Calculated properties

| compound | space group | method | remark | energy of formation [eV per atom] |
|---|---|---|---|---|
| Pb$_4$Zn$_2$Se$_5$Te | #156 | WC | doubtful: it includes the strain energy of another functional's geometry | -0.3 |
| Ge$_2$S$_2$SeTe | #6 | r2SCAN+D3(BJ) | - | -0.1 |
| AuAs$_3$O$_8$ | #12 | r2SCAN | doubtful | -1.0 |
| Ca3La3As2PS3 | Cm | TM | doubtful: it includes the strain energy of another functional's geometry | -1.9 |